[r2SCAN] amorphous gallium-zinc oxide (5:1 Ga:Zn), O atom (bonded to 3 Ga; 3.02 Å from the defect) at an O vacancy with two H 2.7 and 4.2 Å away (charge +2; as one H on metal and a hydroxyl; the missing O was bonded to 3 Ga; the metals nearest to the vacant site are Ga at 2.0 Å, Ga at 2.1 Å, Ga at 2.4 Å, Ga at 2.8 Å and Ga at 3.4 Å) (remark: such values missed their lab check; a learned potential made the glass): NQCC C_Q for ¹⁷O = 4.38 MHz, EFG tensor asymmetry = 0.35
[r2SCAN] amorphous mixed oxide of indium, gallium and zinc in the atomic proportions 3:2:1, O atom (bonded to 1 In and 2 Ga; 3.74 Å from the defect) at interstitial H (charge -1; as H on metal; nearest metals Zn at 1.7 Å, In at 2.0 Å, Ga at 3.0 Å, In at 3.3 Å and Zn at 3.4 Å) (remark: such values missed their lab check; a learned potential made the glass; usually not the lowest form at this charge; includes a lasting rearrangement of the glass): NQCC C_Q for ¹⁷O = 4.03 MHz, EFG tensor asymmetry = 0.56
[LAK on r²SCAN geometries] amorphous indium-gallium oxide (1:5 In:Ga), O atom (bonded to 3 Ga; 2.26 Å from the defect) at interstitial H (charge -1; as H on metal; nearest metals Ga at 1.6 Å, Ga at 1.9 Å, Ga at 2.6 Å, Ga at 2.9 Å and Ga at 3.0 Å) (remark: such values missed their lab check; a learned potential made the glass; usually not the lowest form at this charge): NQCC C_Q for ¹⁷O = 4.71 MHz
[r²SCAN with semicore states] amorphous In-Zn oxide (In:Zn = 1:1), O atom (bonded to 2 In and 2 Zn at 2.01 to 2.28 Å), defect-free, quenched sample 6 (remark: such values missed their lab check; a learned potential made the glass): NQCC C_Q for ¹⁷O = 1.61 MHz
[r2SCAN] amorphous In-Ga oxide (In:Ga = 3:1), O atom (bonded to 4 In; 2.74 Å from the defect) at interstitial H (charge -1; as H on metal; nearest metals In at 1.8 Å, In at 2.1 Å, In at 2.8 Å, In at 2.9 Å and In at 3.5 Å) (remark: such values missed their lab check; a learned potential made the glass; usually not the lowest form at this charge): NQCC C_Q for ¹⁷O = 3.21 MHz, EFG tensor asymmetry = 0.54
[HSE06 on r²SCAN geometries] a-InGaZnO4 model prepared by cooling at 270 K/ps, O atom (bonded to 3 In and 1 Ga; 3.32 Å from the defect) at an O vacancy (charge +2; the missing O was bonded to 1 In, 1 Ga and 1 Zn; nearest metals Zn at 1.9 Å, In at 2.2 Å, Zn at 2.5 Å, Ga at 3.1 Å and Zn at 3.4 Å) (remark: such values missed their lab check; a learned potential made the glass; includes a lasting rearrangement of the glass): NQCC C_Q for ¹⁷O = 2.30 MHz
[LAK on r²SCAN geometries] amorphous indium-gallium oxide (1:2 In:Ga), O atom (bonded to 1 In and 2 Ga; 2.97 Å from the defect) at an O vacancy holding two H (charge 0; as two H on metals; the missing O was bonded to 3 Ga; nearest metals Ga at 1.9 Å, Ga at 2.3 Å, Ga at 2.7 Å, Ga at 3.0 Å and Ga at 3.3 Å) (remark: such values missed their lab check; a learned potential made the glass; includes a lasting rearrangement of the glass): NQCC C_Q for ¹⁷O = 3.83 MHz
[r²SCAN with semicore states] amorphous indium-zinc oxide (5:1 In:Zn), O atom (bonded to 3 In at 2.02 to 2.12 Å), quenched, defect-free, sample ID 7 (remark: such values missed their lab check; a learned potential made the glass): NQCC C_Q for ¹⁷O = 4.63 MHz
[HSE06 on r²SCAN geometries] amorphous indium-gallium oxide (1:1 In:Ga), O atom (bonded to 2 In and 1 Ga; to 3 In and 1 Ga without the defect; 2.86 Å from the defect) at interstitial H (charge -1; as a hydroxyl; nearest metals Ga at 2.5 Å, In at 2.5 Å, In at 2.7 Å, In at 2.7 Å and In at 2.8 Å) (remark: such values missed their lab check; a learned potential made the glass; it may ionize in a larger cell; metals trap two of the electrons, and in HSE06 such forms are almost never as stable as charge +1; includes a lasting rearrangement of the glass): NQCC C_Q for ¹⁷O = -3.47 MHz
[HSE06 on r²SCAN geometries] amorphous gallium-zinc oxide (1:2 Ga:Zn), O atom (bonded to 1 Ga and 2 Zn; 2.83 Å from the defect) at an O vacancy (charge 0; the missing O was bonded to 2 Ga and 1 Zn; nearest metals Zn at 1.5 Å, Ga at 1.9 Å, Ga at 2.4 Å, Ga at 2.9 Å and Zn at 3.2 Å) (remark: such values missed their lab check; a learned potential made the glass; includes a lasting rearrangement of the glass): NQCC C_Q for ¹⁷O = 5.07 MHz
[LAK on r²SCAN geometries] amorphous In-Zn oxide (In:Zn = 1:2), O atom (bonded to 2 In and 2 Zn; to 1 In and 3 Zn without the defect; 2.56 Å from the defect) at interstitial H (charge +1; as a hydroxyl; nearest metals Zn at 2.3 Å, Zn at 2.4 Å, Zn at 2.5 Å, In at 2.6 Å and Zn at 2.7 Å) (remark: such values missed their lab check; a learned potential made the glass; includes a lasting rearrangement of the glass; the sign means little, as η is near 1): NQCC C_Q for ¹⁷O = 0.97 MHz
[HSE06 on r²SCAN geometries] amorphous mixed oxide of indium, gallium and zinc in the atomic proportions 4:1:1, O atom (bonded to 1 In, 1 Ga and 1 Zn; 2.75 Å from the defect) at an O vacancy (charge 0; the missing O was bonded to 2 In, 1 Ga and 1 Zn; nearest metals Zn at 1.7 Å, Ga at 1.7 Å, In at 2.4 Å, In at 2.4 Å and Ga at 3.3 Å) (remark: such values missed their lab check; a learned potential made the glass): NQCC C_Q for ¹⁷O = 5.99 MHz
[LAK on r²SCAN geometries] amorphous gallium-zinc oxide (2:1 Ga:Zn), O atom (bonded to 3 Ga; 2.56 Å from the defect) at interstitial H (charge -1; as H on metal; nearest metals Zn at 1.6 Å, Ga at 1.8 Å, Ga at 2.9 Å, Zn at 3.1 Å and Zn at 3.2 Å) (remark: such values missed their lab check; a learned potential made the glass; usually not the lowest form at this charge): NQCC C_Q for ¹⁷O = 5.36 MHz
[LAK on r²SCAN geometries] amorphous mixed oxide of indium, gallium and zinc in the atomic proportions 3:1:1, O atom (bonded to 2 In and 1 Ga; 3.82 Å from the defect) at an O vacancy with one H 3.6 Å away (charge -1; as H on metal; the missing O was bonded to 2 In and 1 Zn; the metals nearest to the vacant site are In at 1.6 Å, In at 2.1 Å, In at 2.2 Å, Zn at 2.6 Å and Zn at 3.1 Å) (remark: such values missed their lab check; a learned potential made the glass; it may ionize in a larger cell; metals trap two of the electrons, and in HSE06 such forms are almost never as stable as charge +1): NQCC C_Q for ¹⁷O = 4.92 MHz
[LAK on r²SCAN geometries] amorphous indium-zinc oxide (1:3 In:Zn), O atom (bonded to 2 In and 1 Zn; to 2 In and 2 Zn without the defect; 2.85 Å from the defect) at interstitial H (charge -1; as H on metal; nearest metals Zn at 1.6 Å, In at 1.9 Å, Zn at 2.4 Å, Zn at 3.1 Å and Zn at 3.4 Å) (remark: such values missed their lab check; a learned potential made the glass; usually not the lowest form at this charge): NQCC C_Q for ¹⁷O = 2.93 MHz
[HSE06 on r²SCAN geometries] amorphous mixed oxide of indium, gallium and zinc in the atomic proportions 1:4:1, O atom (bonded to 2 Ga and 2 Zn; 3.03 Å from the defect) at an O vacancy (charge +2; the missing O was bonded to 2 Ga and 1 Zn; nearest metals Ga at 2.3 Å, Zn at 2.4 Å, Ga at 2.6 Å, Ga at 3.5 Å and Ga at 3.6 Å) (remark: such values missed their lab check; a learned potential made the glass; the sign means little, as η is near 1): NQCC C_Q for ¹⁷O = -2.59 MHz
[r2SCAN] amorphous mixed oxide of indium, gallium and zinc in the atomic proportions 10:1:1, O atom (bonded to 4 In; 3.36 Å from the defect) at an O vacancy (charge +2; the missing O was bonded to 3 In and 1 Ga; nearest metals Ga at 2.0 Å, In at 2.3 Å, In at 2.4 Å, In at 2.9 Å and In at 3.5 Å) (remark: such values missed their lab check; a learned potential made the glass; includes a lasting rearrangement of the glass): NQCC C_Q for ¹⁷O = -3.08 MHz, EFG tensor asymmetry = 0.76
[r2SCAN] amorphous indium-zinc oxide (2:1 In:Zn), O atom (bonded to 4 In; 2.32 Å from the defect) at an O vacancy (charge +2; the missing O was bonded to 3 In and 1 Zn; nearest metals In at 2.3 Å, Zn at 2.4 Å, In at 2.7 Å, In at 2.8 Å and In at 3.0 Å) (remark: such values missed their lab check; a learned potential made the glass; includes a lasting rearrangement of the glass): NQCC C_Q for ¹⁷O = -2.17 MHz, EFG tensor asymmetry = 0.81
[LAK on r²SCAN geometries] amorphous gallium-zinc oxide (1:1 Ga:Zn), O atom (bonded to 1 Ga and 2 Zn; 3.24 Å from the defect) at an O vacancy (charge +2; the missing O was bonded to 2 Ga and 1 Zn; nearest metals Ga at 2.0 Å, Ga at 2.1 Å, Zn at 2.1 Å, Ga at 2.2 Å and Ga at 3.2 Å) (remark: such values missed their lab check; a learned potential made the glass; includes a lasting rearrangement of the glass): NQCC C_Q for ¹⁷O = 5.42 MHz
[LAK on r²SCAN geometries] amorphous mixed oxide of indium, gallium and zinc in the atomic proportions 2:1:3, O atom (bonded to 2 In and 1 Zn; 3.58 Å from the defect) at an O vacancy (charge 0; the missing O was bonded to 2 In, 1 Ga and 1 Zn; nearest metals In at 1.7 Å, Zn at 1.9 Å, Ga at 2.1 Å, In at 2.7 Å and Zn at 3.7 Å) (remark: such values missed their lab check; a learned potential made the glass): NQCC C_Q for ¹⁷O = 4.47 MHz
[r2SCAN] amorphous mixed oxide of indium, gallium and zinc in the atomic proportions 2:3:1, O atom (bonded to 1 In and 2 Ga; to 1 In and 3 Ga without the defect; 3.17 Å from the defect) at an O vacancy holding one H (charge -1; as H on metal; the missing O was bonded to 1 In, 1 Ga and 1 Zn; nearest metals In at 1.8 Å, Zn at 2.1 Å, Ga at 2.3 Å, In at 3.2 Å and In at 3.3 Å) (remark: such values missed their lab check; a learned potential made the glass; it may ionize in a larger cell; metals trap two of the electrons, and in HSE06 such forms are almost never as stable as charge +1; includes a lasting rearrangement of the glass): NQCC C_Q for ¹⁷O = 5.22 MHz, EFG tensor asymmetry = 0.36
[HSE06 on r²SCAN geometries] Ga2O3 (amorphous), O atom (bonded to 3 Ga; 2.72 Å from the defect) at interstitial H (charge -1; as a hydroxyl; nearest metals Ga at 2.4 Å, Ga at 2.4 Å, Ga at 2.6 Å, Ga at 2.6 Å and Ga at 2.6 Å) (remark: such values missed their lab check; a learned potential made the glass; metals trap two of the electrons; includes a lasting rearrangement of the glass): NQCC C_Q for ¹⁷O = 5.57 MHz
[HSE06 on r²SCAN geometries] amorphous mixed oxide of indium, gallium and zinc in the atomic proportions 3:1:2, O atom (bonded to 2 In, 1 Ga and 1 Zn; 3.49 Å from the defect) at interstitial H (charge -1; as a hydroxyl; nearest metals Ga at 2.6 Å, In at 2.7 Å, In at 2.7 Å, Zn at 2.8 Å and Zn at 2.8 Å) (remark: such values missed their lab check; a learned potential made the glass; metals trap two of the electrons, and in HSE06 such forms are almost never as stable as charge +1; includes a lasting rearrangement of the glass): NQCC C_Q for ¹⁷O = 2.98 MHz
[LAK on r²SCAN geometries] amorphous In2O3, O atom (bonded to 3 In; 2.85 Å from the defect) at an O vacancy holding two H (charge +2; as one H on metal and a hydroxyl; the missing O was bonded to 4 In; nearest metals In at 2.0 Å, In at 2.3 Å, In at 2.4 Å, In at 2.9 Å and In at 4.0 Å) (remark: such values missed their lab check; a learned potential made the glass; the sign means little, as η is near 1): NQCC C_Q for ¹⁷O = -4.11 MHz